DFT results

1. Li2PtAl (110) surface (space group F-43m), 10.6 Å thick film: v2-sregTM electronic DOS in a window of about ±0.2 eV centered on the Fermi energy 0.350 states/eV per atom
2. Y3ScAl4 (110) surface (space group P4/mmm), 4.9 Å thick film: HSEsol electronic DOS in a window of about ±0.2 eV centered on the Fermi energy 0.559 states/eV per atom
3. Mn2Ge (10-10) surface (space group P63/mmc), 10.7 Å thick film: HISS electronic DOS in a window of about ±0.2 eV centered on the Fermi energy 0.214 states/eV per atom, spin polarization around the Fermi energy -25.15 %, largest local magnetic moment (spin contribution) 4.262 μB
4. ordered Sr1.5Ca0.5Zn (space group P4mm): DFT-LDA electronic DOS in a window of about ±0.2 eV centered on the Fermi energy 0.836 states/eV per atom
5. VW2Ge3Si3 (110) surface (space group I4mm), 6.8 Å thick film: DFT (PBEsol) electronic DOS in a window of about ±0.2 eV centered on the Fermi energy 0.821 states/eV per atom
6. uranium antimonide (001) surface (space group Fm-3m), 12.2 Å thick film: DFT-LDA electronic DOS in a window of about ±0.2 eV centered on the Fermi energy 3.588 states/eV per atom, spin polarization around the Fermi energy 84.63 %, largest local magnetic moment (spin contribution) 2.233 μB
7. Y5GeTe4, (001) film, about 9 Å thick: DFT (PBEsol) electronic DOS in a window of about ±0.2 eV centered on the Fermi energy 0.442 states/eV per atom
8. Pd4Au4Bi, slab cut parallel to the (100) plane, thickness: approx. 9 Å, indexing: ordered cell, substitution: Cd for outermost Au: DFT-LDA electronic DOS in a window of about ±0.2 eV centered on the Fermi energy 0.560 states/eV per atom